r2SCAN on HSE06 geometries run on silicon (Si), interstitial Hf (Hf_{i}), charge 0, spin 1, about C3v symmetry, nucleus: Si with 4 Si at 2.33 to 2.35 Å, 4.54 Å from the atom with the most spin, mean of 6 alike (remark: the ground state is unsure; sensitive to the k-mesh) finished: spin density integrated over the atom's Voronoi cell = 0.009 electrons